| formula | symmetry | case | theory | remark | result |
|---|---|---|---|---|---|
| MgNd6S8 | Fm-3m, #225 | - | r²SCAN+rVV10 | - | formation enthalpy -2.27 eV per atom |
| SnLaO | P4/nmm, #129 | - | r²SCAN+rVV10 | - | cell volume per atom 23.1 Å³/atom |
| Sc2PtSn | Fm-3m | - | r2SCAN | - | bulk modulus B0 107 GPa |
| La3GaO6 | Cmc21 | - | DD-RSH-CAM with spin-orbit coupling | - | calculated band gap 6.75 eV |
| Y5GeSi2 | I4/mcm | - | r²SCAN, with independent particles | - | Im(ñ) of the film at 365 nm 1.83; film n at 365 nm 2.44 |
| NaAsTe2 | C2, #5 | - | HSE06 | - | calculated minimum direct band gap 1.28 eV |
| Zr3Lu4O12 | P-1, #2 | (01-2)-oriented surface | r2SCAN | - | specific surface energy 1.07 J m⁻² |
| RbN3 | P4/mmm, #123 | - | r²SCANh | - | net magnetization 0.00 μ_B/atom |
| Pb3Sr7N2 | Pmna, #53 | temperature: 300 | Boltzmann equation in PET-MAD, on a structure that the potential relaxed and DFT didn't | without scattering by electrons; metallic, and in good metals electrons carry most of the heat; the lattice part leaves out scattering by electrons, so may be too high | MLIP-BTE ⟨κ_lat⟩ at 300 K 1.17 W/m-K; BTE-calculated κ_latt in the direction of easiest heat flow at 300 K (ML interatomic potential) 1.50 W/m-K; lattice thermal conductivity along the least conductive direction at 300 K (BTE, machine-learned potential) 0.90 W/m-K; MLIP-based Boltzmann-transport lattice thermal conductivity anisotropy (highest/lowest direction) at 300 K 1.66; mean phonon thermal conductivity κph at 300 K for isotopically pure material (Boltzmann transport, machine-learned force field) 1.17 W/m-K; a-axis lattice thermal conductivity at 300 K (BTE, machine-learned potential) 1.50 W/m-K |
| LaTh3N4 | Cmmm | (201) surface | r2SCAN | - | specific surface energy 1.04 J m⁻² |
| CaLi2GeO4 | I-42m, #121 | - | r²SCAN+rVV10 | - | calculated band gap 5.00 eV |
| Fe2CaSi2 | I4/mmm, #139 | gap: HSE06, wavelength: 193, period: 100, width: 30, height: 150 | r²SCAN, with independent particles | - | film n at 193 nm 1.81; Im(ñ) of the film at 193 nm 1.56 |